DFT results

Calculations on MoO2Cl2 adsorbed on a full inhibitor layer of CF3COOH (bound by CF3COOH → C2O2F3* + ½ H2; 5.6 per nm²) on clean TiN(100) (1.78 nm² cell) with r2SCAN+rVV10 yield a shortest Mo–F distance between the molecule and an inhibitor (Mo in the molecule, F in the inhibitor) of 3.64 Å, a height of the precursor's Mo relative to the undisturbed layer's topmost non-H atom of 3.1 Å and a net molecular charge in the adsorbed state (Bader partitioning) of 0.01 e.